First-principles data

Q: What does r2SCAN+rVV10 shifted to the HSE06 gap give for monoclinic Sn2NbCl8 in C2/m?
A: The computed onset energy in excess of the band gap Eg is 0.19 eV, the absorption threshold for vertical transitions at α = 10 μm⁻¹ is 2.75 eV, the α_dir(589 nm) is 0.23 per μm and the ideal solar conversion efficiency of a 0.5 micron thick PV cell without phonon-assisted absorption is 11.4 %.